Computed values

When the 180° wall between polar domains on the (11-20) plane of wurtzite Al0.750Mg0.125Ti0.125N (armchair inversion domain wall, one random 240-site supercell) is calculated with r²SCAN+rVV10, the lattice parameter a of a single domain is 3.166 angstrom and the c-axis lattice parameter (single domain) is 4.990 angstrom.

When CrB-type VB (at the r2SCAN equilibrium geometry, lattice constants ordered c < a < b) is calculated with LAK + Boltzmann transport with a constant mean free path (remark: the same calculation in r2SCAN missed its lab check), the apparent Hall density at T = 295 K based on the magnitude of the average RH is 0.996 ×10²² cm⁻³ and the μH/λ at 295 K (mean free path λ in nm) is 4.60 cm2/V·s.